DFT results

HfSi5N8 (I-4) (ε_biax = +2% in the (001) plane) was studied in GW (G₀W₀@HSE06), where its computed band gap equals 5.13 eV.
TiPt2S5Se (P3m1) (ε_biax = -1% in the (0001) plane) was studied in DFT-LDA, where its density of states within about 0.2 eV of the Fermi level equals 0.126 states/eV per atom.
Within DFT (PBEsol), V3Mn2ReCo3Pt3 (P-1) (ε_biax = -0.75% in the (100) plane) (remark: doubtful) is found to have a longest distance from Co to its first shell of neighbours of 2.636 Å and a strain normal to the (100) plane of 0.471 %.
Within rVV10, C12H8Br2AgN4 (P-1) (remark: doubtful: a missing or small moment may come from starting with too little spin, or none) is found to have a density of states within about 0.4 eV of the Fermi level of 0.104 states/eV per atom.